According to HSE06, LiCu2AgZrSe4 (P-42m) (+4.5% shear strain between [001] and [100]) has a calculated direct band gap of 2.669 eV, a strain energy E_s of 2.352 meV per atom and a shear stress component of 0.694 GPa.

According to MACE-MPA-0 (machine-learned potential), InSc2Y2N5 (#5) has a ΔH_f of -1.39 eV atom⁻¹.

At the r²SCAN level, CuAg6 (#12) (shear strain of +5.4% between the [100] and [010] directions) shows an average nearest-neighbor distance ⟨d_NN⟩ of 2.723 angstrom, a minimum first-shell coordination distance d_min of Cu of 2.701 angstrom and a first-shell Cu bond distance (max.) of 2.938 angstrom.

According to PBEsol, ordered Zn0.5Mg0.5Se (#26) has a reciprocal of the direction-averaged inverse hole effective mass of 0.378 mₑ, a Hill-averaged shear modulus G_H of 19.31 GPa, a Hill-averaged Young's modulus of 51.92 GPa, a Poisson's ratio from the Hill-averaged bulk and shear moduli of 0.344 and an isotropic aggregate V_P of 4.381 km s⁻¹.

At the MEAM (force field) level, Ni2Fe7 (#164) ((0001)-plane biaxial strain: +1.2%) shows a volume of 11.9 Å3/atom.

At the r²SCAN level, Mn2Pd3Fe3 (#47) ((001) biaxial strain, ε_∥ = +1.6%, ε_⊥ = 0) (remark: not the ground state) shows an average DOS within approximately ±0.2 eV of the Fermi level of 0.587 states/eV per atom, a spin polarization P close to the Fermi level of -56.83 %, a maximum local spin moment of 4.010 μ_B, a strain energy E_s of 7.223 meV per atom and an average in-plane normal stress (+ tensile, − compressive) of 4.979 GPa.

At the r²SCAN level, ZrV3 (P4/nmm) shows a bulk elastic modulus of 134 GPa.

At the EAM (force field) level, Fe2Ni7 (P-31m) shows a lowest zone-centre optic mode frequency (negative when imaginary) of 112.2 cm⁻¹.